PET-OMat-S (machine-learned potential) predicts that cubic ordered Hf$_{0.5}$Zr$_{0.5}$Fe$_{2}$ (F$\bar{4}$3m, no. 216) (uniaxial [001] strain of -2%) has a strain energy of 2.537 meV/atom and a uniaxial tensile stress (negative in compression) of -2.834 GPa.

M06-2X gives monoclinic Ga$_{4}$Al$_{2}$AsSb$_{5}$ (C2, no. 5) (biaxial ε$_{∥}$ = +0.5%, (001) plane) a computed band gap of 3.3 eV.

PBEsol gives PbH4O2Br2 (C2/m) a directionally averaged hole effective mass (harmonic mean) of 1.355 m_e.

r2SCAN predicts that orthorhombic MgP$_{2}$ (Cmce, no. 64) has an incompressibility of 69 GPa.

r2SCAN gives rhombohedral Ti$_{3}$Nb$_{3}$Pt$_{2}$ (R32, no. 155) a mean density of states in a window of roughly ±0.2 eV centred on E$_{F}$ of 0.571 states/eV per atom.

PBEsol predicts that orthorhombic ordered In$_{1.5}$Al$_{0.5}$O$_{3}$ (Cmc2$_{1}$, no. 36) (remark: doubtful) has an average ε$_{∞}$ of 4.898 and a static refractive index n(0) averaged over directions of 2.213.

rVV10 gives monoclinic C$_{6}$HBr$_{2}$N$_{3}$O$_{6}$ (C2, no. 5) (external pressure of 1.5 GPa) (remark: doubtful) an electron band mass of 3.54 m_e.

vdW-DF3-opt1 predicts that orthorhombic Ir$_{6}$GaAl$_{5}$ (Cmmm, no. 65) has a mean density of states in a window of roughly ±0.4 eV centred on E$_{F}$ of 0.387 states/eV per atom.